At the r²SCAN level, Sn3Mg4GeAs8 (space group P1) shows a direction-averaged hole mass mh (harmonic mean) of 0.251 m_e.